First-principles data

r2SCAN+rVV10 predicts that a neutral vacancy on the Se sublattice in InCd₂AgSe₄ (No. 121) (Se-rich) has a formation energy E_f of 2.5 eV.
DFT (r2SCAN) predicts that a neutral vacancy on the S sublattice in BeCdS₂ (No. 33) (S-rich) has a formation energy E_f of 3.2 eV.
DFT (r2SCAN) predicts that a neutral vacancy on the Mg sublattice in Mg₄GeSi (No. 166) (Mg-rich) has a formation energy E_f of 1.7 eV.
r2SCAN+rVV10 gives a neutral vacancy on the Al sublattice in Al₄GaSb₅ (No. 44) (Al-rich) a formation energy E_f of 3.0 eV.
r2SCAN+rVV10 gives a neutral vacancy on the In sublattice in magnesium thioindate (No. 227) (In-rich) a formation energy E_f of 5.5 eV.
DFT (r2SCAN) predicts that a neutral vacancy on the O sublattice in strontium zirconium trioxide (No. 62) (O-rich) has a formation energy E_f of 7.1 eV.
r2SCAN+U predicts that a neutral vacancy on the O sublattice in SnCr₂TeO₈ (No. 65) (O-rich) has a formation energy E_f of 3.5 eV.
DFT (r2SCAN) gives a neutral vacancy on the N sublattice in Zr₄YN₅ (No. 12) (N-rich) a formation energy E_f of 3.7 eV.